Computed values

| Formula | Method | Remark | Eb of the adatom relative to the free atom (negative = bound) [eV] |
|---|---|---|---|
| a single S adatom on Au(100) | PBEsol | not checked against measurements | -4.271 |
| lone Mo adatom on two epitaxial Pd monolayers strained to the in-plane lattice of the underlying W(110) | RPBE | the same calculation in r2SCAN+rVV10 missed its lab check on metal adatoms; the adatom is metastable, as it's lower once it enters or rearranges the surface; the added element's arrangement is assumed | -3.696 |
| single Bi adatom supported on a MoSe2 monolayer sheet | PBEsol | the same calculation in r2SCAN+rVV10 missed its lab check on metal adatoms; a closer site of lower spin may have been missed | -0.353 |
| V/Al(111) (single adatom) | PBEsol | the same calculation in r2SCAN+rVV10 missed its lab check on metal adatoms | -3.315 |
| one adsorbed Cl atom on the bare (100) surface of MgO | rev-vdW-DF2 | not checked against measurements | -1.471 |
| one Ta adatom on the Ti(0001) surface biaxially compressed by 3% | RPBE | the same calculation in r2SCAN+rVV10 missed its lab check on metal adatoms; the clean slab's structure differs between functionals | -5.708 |
| isolated Sb_ad on Cl:Si(100)-(2×1) (one Si–Cl bond per dimer atom) | HSE06+D3(BJ)//r2SCAN+rVV10 | not checked against measurements; the adatom is metastable, as it's lower once it enters or rearranges the surface | -0.226 |
| single manganese atom on the clean, distorted (100) face of cubic TaN | rev-vdW-DF2 | the same calculation in r2SCAN+rVV10 missed its lab check on metal adatoms; a soft, vacancy-free slab, unlike the real crystal | -2.183 |
| single Ru adatom on single-layer WS2 with its in-plane lattice constant expanded by 1.5% in both directions | HSE06+D3(BJ)//r2SCAN+rVV10 | the same calculation in r2SCAN+rVV10 missed its lab check on metal adatoms | -2.510 |
| adsorbed Na monomer on ML 1T-ZrS2 | rev-vdW-DF2 | the same calculation in r2SCAN+rVV10 missed its lab check on metal adatoms | -2.500 |
| single Co adatom on Ta(110) with Ge in a quarter of its top layer | PBEsol | the same calculation in r2SCAN+rVV10 missed its lab check on metal adatoms; the adatom is metastable, as it's lower once it enters or rearranges the surface; the clean slab's structure differs between functionals; the added element's arrangement is assumed | -5.532 |
| isolated Mn adatom on single-layer hexagonal BN | r2SCAN+rVV10 | this method missed its lab check on metal adatoms | -0.166 |
| P/Cu(110) (single adatom) | r2SCAN+rVV10 | not checked against measurements | -4.956 |
| single Sn adatom on 4H-SiC(0001), with one H on each top Si atom | rev-vdW-DF2 | the same calculation in r2SCAN+rVV10 missed its lab check on metal adatoms | -0.492 |
| Re/Ir(100) (single adatom) | PBEsol | the same calculation in r2SCAN+rVV10 missed its lab check on metal adatoms | -7.644 |
| N/Ru(10-10) (single adatom) | RPBE | not checked against measurements; the program warned about an electronic state; the slab's magnetism may be an artefact | -5.453 |